formula	system	functional	remark	result
(111) face of bare aluminum	ordered monolayer of the thiol C2H6S (R-SH → RS* + ½ H2, R = ethyl)	rev-vdW-DF2	this kind of calculation missed its lab check	packing density with the lowest energy per molecule (out of 3.63, 4.15 and 4.84) 3.63 molecules/nm²
clean TiN(100) surface	ordered monolayer of the carboxylic acid C7H5F9O2 (R-COOH → RCOO* + ½ H2, R = 1H,1H,2H,2H-perfluorohexyl)	rev-vdW-DF2	this kind of calculation missed its lab check	packing density with the lowest energy per molecule (out of 2.8, 3.2 and 3.74) 3.20 molecules/nm²
bare (010) facet of the β polymorph of Ga2O3	ordered monolayer of the sulfonic acid C4H10O3S (R-SO3H → RSO3* + H*, R = butyl, H* on a surface anion)	BEEF-vdW on rev-vdW-DF2 geometries	this kind of calculation missed its lab check	packing density with the lowest energy per molecule (out of 1.46, 2.91 and 4.37) 1.46 molecules/nm²
clean RuAl(110) surface	ordered monolayer of the thiol C18H38S (R-SH → RS* + ½ H2, R = octadecyl)	BEEF-vdW on rev-vdW-DF2 geometries	this kind of calculation missed its lab check; r2SCAN+rVV10's magnetism here may be an artefact	packing density with the lowest energy per molecule (out of 3.19, 3.99 and 5.32) 3.99 molecules/nm²
(111) face of bare platinum	ordered monolayer of the sulfonic acid C4H10O3S (R-SO3H → RSO3* + ½ H2, R = butyl)	optB88-vdW on rev-vdW-DF2 geometries	this kind of calculation missed its lab check; at one density or more, includes a rearrangement of the surface	packing density with the lowest energy per molecule (out of 3.75, 4.28 and 5) 4.28 molecules/nm²
bare Ag(111)	ordered monolayer of the phosphonic acid C12H27O3P (R-PO(OH)2 → RPO3* + H2, R = dodecyl)	BEEF-vdW on rev-vdW-DF2 geometries	this kind of calculation missed its lab check	packing density with the lowest energy per molecule (out of 3.47, 3.97 and 4.63) 3.47 molecules/nm²
unmodified HfO2(001) in the monoclinic phase	ordered monolayer of the carboxylic acid C8H8O2 (R-COOH → RCOO* + H*, R = benzyl, H* on a surface anion)	BEEF-vdW on rev-vdW-DF2 geometries	this kind of calculation missed its lab check; at one density or more, includes a rearrangement of the surface	packing density with the lowest energy per molecule (out of 2.53 and 3.79) 2.53 molecules/nm²
(0001) face of bare cobalt	ordered monolayer of the thiol C6H5F9S (R-SH → RS* + ½ H2, R = 1H,1H,2H,2H-perfluorohexyl)	rev-vdW-DF2	this kind of calculation missed its lab check	packing density with the lowest energy per molecule (out of 2.72, 3.17 and 3.81) 3.81 molecules/nm²
bare TiO2(110) in the rutile structure	ordered monolayer of the carboxylic acid C13H26O2 (R-COOH → RCOO* + H*, R = dodecyl, H* on a surface anion)	BEEF-vdW on rev-vdW-DF2 geometries	this kind of calculation missed its lab check; sensitive to the slab's thickness; at one density or more, not every molecule is bonded to the surface; at one density or more, protons moved, so the layer isn't quite the equation's product	packing density with the lowest energy per molecule (out of 2.61, 3.49 and 5.23) 3.49 molecules/nm²
bare WC(0001), ending in W	ordered monolayer of the carboxylic acid C7H6O2 (R-COOH → RCOO* + ½ H2, R = phenyl)	BEEF-vdW on rev-vdW-DF2 geometries	this kind of calculation missed its lab check; at one density or more, a carboxylate has bent over, and binds through its carbon too; at one density or more, a ring has leant over, and binds through its carbons	packing density with the lowest energy per molecule (out of 3.42, 3.9 and 4.55) 4.55 molecules/nm²
bare SnO2(110) in the rutile structure	ordered monolayer of the carboxylic acid C13H23F3O2 (R-COOH → RCOO* + H*, R = 12,12,12-trifluorododecyl, H* on a surface anion)	optB88-vdW on rev-vdW-DF2 geometries	this kind of calculation missed its lab check; sensitive to the slab's thickness; at one density or more, not every molecule is bonded to the surface; at one density or more, protons moved, so the layer isn't quite the equation's product	packing density with the lowest energy per molecule (out of 2.33, 3.11 and 4.66) 2.33 molecules/nm²
(111) face of bare gold	ordered monolayer of the alcohol C12H26O (R-OH → RO* + ½ H2, R = dodecyl)	BEEF-vdW on rev-vdW-DF2 geometries	this kind of calculation missed its lab check; without the herringbone reconstruction	packing density with the lowest energy per molecule (out of 3.92, 4.58 and 5.49) 4.58 molecules/nm²
(111) face of bare iridium	ordered monolayer of the phosphonic acid C12H24F3O3P (R-PO(OH)2 → RPO3H* + ½ H2, R = 12,12,12-trifluorododecyl)	rev-vdW-DF2	this kind of calculation missed its lab check	packing density with the lowest energy per molecule (out of 3.14, 3.93 and 4.49) 3.93 molecules/nm²
bare α-Al2O3(1-102) slab	ordered monolayer of the amine C10H6F17N (R-NH2 → RNH2*, R = 1H,1H,2H,2H-perfluorodecyl)	rev-vdW-DF2	this kind of calculation missed its lab check	packing density with the lowest energy per molecule (out of 2.05, 2.74 and 3.08) 2.05 molecules/nm²
bare tetragonal SrTiO3(001), TiO2-ended	ordered monolayer of the alcohol C12H26O (R-OH → RO* + H*, R = dodecyl, H* on a surface anion)	BEEF-vdW on rev-vdW-DF2 geometries	this kind of calculation missed its lab check; at one density or more, protons moved, so the layer isn't quite the equation's product	packing density with the lowest energy per molecule (out of 3.3 and 4.95) 3.30 molecules/nm²
clean MgO(100) surface	ordered monolayer of the phosphonic acid C8H19O3P (R-PO(OH)2 → RPO3H* + H*, R = octyl, H* on a surface anion)	BEEF-vdW on rev-vdW-DF2 geometries	this kind of calculation missed its lab check; at one density or more, protons moved, so the layer isn't quite the equation's product; at one density or more, the molecules pull a cation off the surface, and may etch it	packing density with the lowest energy per molecule (out of 3.25, 3.79 and 4.55) 4.55 molecules/nm²
(111) face of bare palladium	ordered monolayer of the phosphonic acid C6H7O3P (R-PO(OH)2 → RPO3H* + ½ H2, R = phenyl)	BEEF-vdW on rev-vdW-DF2 geometries	this kind of calculation missed its lab check; r2SCAN+rVV10's magnetism here may be an artefact; at one density or more, without spin, though the layer may be magnetic	packing density with the lowest energy per molecule (out of 3.81, 4.36 and 5.09) 3.81 molecules/nm²
clean AlN(10-10) surface	ordered monolayer of the thiol C6HF5S (R-SH → RS* + H*, R = pentafluorophenyl, H* on a surface anion)	optB88-vdW on rev-vdW-DF2 geometries	this kind of calculation missed its lab check	packing density with the lowest energy per molecule (out of 2.59, 3.24 and 4.32) 3.24 molecules/nm²
(0001) face of bare ruthenium	ordered monolayer of the thiol C18H38S (R-SH → RS* + ½ H2, R = octadecyl)	BEEF-vdW on rev-vdW-DF2 geometries	this kind of calculation missed its lab check	packing density with the lowest energy per molecule (out of 3.97, 4.54 and 5.29) 5.29 molecules/nm²
bare CoSi2(111), ending in a Si-Co-Si trilayer	ordered monolayer of the amine C18H39N (R-NH2 → RNH2*, R = octadecyl)	r2SCAN+rVV10 on rev-vdW-DF2 geometries	this kind of calculation missed its lab check; at one density or more, not every molecule is bonded to the surface	packing density with the lowest energy per molecule (out of 3.28, 4.1 and 5.47) 3.28 molecules/nm²
bare Ni(111)	ordered monolayer of the amine C6H7N (R-NH2 → RNH2*, R = phenyl)	optB88-vdW on rev-vdW-DF2 geometries	this kind of calculation missed its lab check	packing density with the lowest energy per molecule (out of 3.21, 3.85 and 4.81) 3.21 molecules/nm²
clean GaN(10-10) surface	ordered monolayer of the carboxylic acid C12H22O2 (R-COOH → RCOO* + H*, R = undec-10-enyl, H* on a surface anion)	r2SCAN+rVV10 on rev-vdW-DF2 geometries	this kind of calculation missed its lab check	packing density with the lowest energy per molecule (out of 2.43, 3.04 and 4.06) 3.04 molecules/nm²
bare wurtzite ZnO(10-10)	ordered monolayer of the carboxylic acid C7H5F9O2 (R-COOH → RCOO* + H*, R = 1H,1H,2H,2H-perfluorohexyl, H* on a surface anion)	optB88-vdW on rev-vdW-DF2 geometries	this kind of calculation missed its lab check	packing density with the lowest energy per molecule (out of 1.99, 2.39 and 2.98) 1.99 molecules/nm²
clean RuO2(110) surface	ordered monolayer of the sulfonic acid C6H6O3S (R-SO3H → RSO3* + H*, R = phenyl, H* on a surface anion)	r2SCAN+rVV10 on rev-vdW-DF2 geometries	this kind of calculation missed its lab check; r2SCAN+rVV10's magnetism here may be an artefact; at one density or more, not every molecule is bonded to the surface; at one density or more, without spin, though the layer may be magnetic	packing density with the lowest energy per molecule (out of 2.55, 3.4 and 5.1) 2.55 molecules/nm²